First-principles data

Calculations on Si(100) with a GaSb(100) overlayer with r2SCAN+rVV10 with HSE06 band edges yield a valence band offset of GaSb with respect to Si of 0.425 eV and a conduction band offset of GaSb with respect to Si of -0.0759 eV. As measured, the interface of Si with GaSb has a valence band offset of 0.05 eV (in size, photoemission) and a conduction band offset of 0.49 eV (Si's edge is the higher, (110) face, amorphous Si on GaSb(110), staggered gaps, photoemission).
Calculations on BeO(10-10) with a NdAlO3(10-11) overlayer with r2SCAN+rVV10 with HSE06 band edges (remark: 4f levels left out) yield a valence band offset of NdAlO3 with respect to BeO of -0.324 eV and a conduction band offset of NdAlO3 with respect to BeO of -4.24 eV.
With r2SCAN+rVV10 with HSE06 band edges, we obtain for t-ZrO2(101) with a cubic C(110) overlayer, coincidence cell 2 a valence band offset of C with respect to ZrO2 of 1.83 eV and a conduction band offset of C with respect to ZrO2 of 1.45 eV.
Calculations on K2PtCl6(110) with a ZnSe(110) overlayer with r2SCAN+rVV10 with HSE06 band edges yield a valence band offset of ZnSe with respect to K2PtCl6 of 2.15 eV and a conduction band offset of ZnSe with respect to K2PtCl6 of 1.57 eV.
Calculations on Pnma GeS(100) on P-4m2 AlInP2(100) [zincblende (110)] with r2SCAN+rVV10 with HSE06 band edges yield a valence band offset of GeS with respect to AlInP2 of 0.492 eV and a conduction band offset of GeS with respect to AlInP2 of -0.00586 eV.
With r2SCAN+rVV10 with HSE06 band edges, we obtain for InP(110) with a Mg3Sb2(10-11) overlayer a valence band offset of Mg3Sb2 with respect to InP of 0.900 eV and a conduction band offset of Mg3Sb2 with respect to InP of 0.0355 eV.
Calculations on YSF(0001) with a Zn3P2(101) overlayer with r2SCAN+rVV10 with HSE06 band edges yield a valence band offset of Zn3P2 with respect to YSF of 2.13 eV and a conduction band offset of Zn3P2 with respect to YSF of -0.236 eV.
With r2SCAN+rVV10 with HSE06 band edges, we obtain for Rb2P3(001) with a SiGe(110) overlayer a valence band offset of SiGe with respect to Rb2P3 of 0.0107 eV and a conduction band offset of SiGe with respect to Rb2P3 of -0.338 eV.
Calculations on Cu2ZnSnS4(100) with a RuS2(100) overlayer with r2SCAN+rVV10 with HSE06 band edges yield a valence band offset of RuS2 with respect to Cu2ZnSnS4 of -0.564 eV and a conduction band offset of RuS2 with respect to Cu2ZnSnS4 of -0.145 eV.
Calculations on Si3Ge(112) [diamond structure (110)] with a CuGaSe2(110) overlayer with r2SCAN+rVV10 with HSE06 band edges yield a valence band offset of CuGaSe2 with respect to Si3Ge of -0.570 eV and a conduction band offset of CuGaSe2 with respect to Si3Ge of -0.0312 eV.
Calculations on P63/mmc CaIn2P2(0001) on P-3m1 MgI2(0001) with r2SCAN+rVV10 with HSE06 band edges yield a valence band offset of CaIn2P2 with respect to MgI2 of 2.58 eV and a conduction band offset of CaIn2P2 with respect to MgI2 of -0.414 eV.
With r2SCAN+rVV10 with HSE06 band edges, we obtain for CuInTe2(001) with an YCuO2(11-22) overlayer a valence band offset of YCuO2 with respect to CuInTe2 of -1.30 eV and a conduction band offset of YCuO2 with respect to CuInTe2 of 1.80 eV.
With r2SCAN+rVV10 with HSE06 band edges, we obtain for R-3 ZnSnF6(01-12) on P42/mnm MgF2(100), fit 2 a valence band offset of ZnSnF6 with respect to MgF2 of 0.695 eV and a conduction band offset of ZnSnF6 with respect to MgF2 of -2.61 eV.
Calculations on AgInTe2(001) with a Ba2SnO4(001) overlayer with r2SCAN+rVV10 with HSE06 band edges yield a valence band offset of Ba2SnO4 with respect to AgInTe2 of -1.33 eV and a conduction band offset of Ba2SnO4 with respect to AgInTe2 of 2.30 eV.
With r2SCAN+rVV10 with HSE06 band edges, we obtain for BaF2(110) with an YF3(010) overlayer a valence band offset of YF3 with respect to BaF2 of 0.0500 eV and a conduction band offset of YF3 with respect to BaF2 of 1.53 eV.
Calculations on BaMg2P2(0001) with a CeO2(111) overlayer with r2SCAN+rVV10 with HSE06 band edges yield a valence band offset of CeO2 with respect to BaMg2P2 of -2.54 eV and a conduction band offset of CeO2 with respect to BaMg2P2 of -0.818 eV.
With r2SCAN+rVV10 with HSE06 band edges, we obtain for hexagonal MoTe2(0001) with a HgF2(111) overlayer a valence band offset of HgF2 with respect to MoTe2 of -2.16 eV and a conduction band offset of HgF2 with respect to MoTe2 of -0.885 eV.
With r2SCAN+rVV10 with HSE06 band edges, we obtain for HgCdO2(100) with a FeF2(110) overlayer a valence band offset of FeF2 with respect to HgCdO2 of 0.385 eV and a conduction band offset of FeF2 with respect to HgCdO2 of 2.24 eV.
With r2SCAN+rVV10 with HSE06 band edges, we obtain for Pmn21 Cu2ZnSiS4(010) on P63/mmc LaSeF(0001) a valence band offset of Cu2ZnSiS4 with respect to LaSeF of -0.971 eV and a conduction band offset of Cu2ZnSiS4 with respect to LaSeF of -0.719 eV.
Calculations on 6H SiC(10-10) with a CsH(100) overlayer with r2SCAN+rVV10 with HSE06 band edges yield a valence band offset of CsH with respect to SiC of 0.434 eV and a conduction band offset of CsH with respect to SiC of 0.741 eV.
With r2SCAN+rVV10 with HSE06 band edges, we obtain for Tb2O2Te(101) with a cubic ZnS(110) overlayer (remark: 4f levels left out) a valence band offset of ZnS with respect to Tb2O2Te of -1.40 eV and a conduction band offset of ZnS with respect to Tb2O2Te of 0.237 eV.
Calculations on monoclinic BiVO4(010) with a CsCuO(100) overlayer with r2SCAN+rVV10 with HSE06 band edges yield a valence band offset of CsCuO with respect to BiVO4 of 2.49 eV and a conduction band offset of CsCuO with respect to BiVO4 of 1.54 eV.
Calculations on NdScO3(100) with a LaGaO3(100) overlayer with r2SCAN+rVV10 with HSE06 band edges (remark: 4f levels left out) yield a valence band offset of LaGaO3 with respect to NdScO3 of -0.0987 eV and a conduction band offset of LaGaO3 with respect to NdScO3 of -0.714 eV.
With r2SCAN+rVV10 with HSE06 band edges, we obtain for Sc4C3(110) with a Li2Se(110) overlayer a valence band offset of Li2Se with respect to Sc4C3 of -3.09 eV and a conduction band offset of Li2Se with respect to Sc4C3 of -0.384 eV.
With r2SCAN+rVV10 with HSE06 band edges, we obtain for GaSb(110) with a Dy2O3(110) overlayer (remark: 4f levels left out) a valence band offset of Dy2O3 with respect to GaSb of -2.63 eV and a conduction band offset of Dy2O3 with respect to GaSb of 2.25 eV.
Calculations on hexagonal CdSe(11-20) with a La2SiO5(100) overlayer with r2SCAN+rVV10 with HSE06 band edges yield a valence band offset of La2SiO5 with respect to CdSe of -1.79 eV and a conduction band offset of La2SiO5 with respect to CdSe of 2.99 eV.
With r2SCAN+rVV10 with HSE06 band edges, we obtain for CdTe(110) with a NaF(100) overlayer, coincidence cell 2 a valence band offset of NaF with respect to CdTe of -4.25 eV and a conduction band offset of NaF with respect to CdTe of 3.30 eV.
With r2SCAN+rVV10 with HSE06 band edges, we obtain for BeTe(110) with a Rb2Se(110) overlayer a valence band offset of Rb2Se with respect to BeTe of -1.41 eV and a conduction band offset of Rb2Se with respect to BeTe of -1.17 eV.
Calculations on WSe2(0001) with an ε-GaSe(0001) overlayer with r2SCAN+rVV10 with HSE06 band edges yield a valence band offset of GaSe with respect to WSe2 of -0.354 eV and a conduction band offset of GaSe with respect to WSe2 of 0.0112 eV.
With r2SCAN+rVV10 with HSE06 band edges, we obtain for P63/mmc BN(0001) on R-3c AlF3(10-11) a valence band offset of BN with respect to AlF3 of 7.44 eV and a conduction band offset of BN with respect to AlF3 of 2.21 eV.
With r2SCAN+rVV10 with HSE06 band edges, we obtain for InSe(0001) (P6_3/mmc) with a Mg2Ge(111) overlayer a valence band offset of Mg2Ge with respect to InSe of 1.34 eV and a conduction band offset of Mg2Ge with respect to InSe of 0.637 eV.
Calculations on tetragonal BaTiO3(100) with a CaAgP(10-10) overlayer with r2SCAN+rVV10 with HSE06 band edges yield a valence band offset of CaAgP with respect to BaTiO3 of 3.40 eV and a conduction band offset of CaAgP with respect to BaTiO3 of 0.257 eV.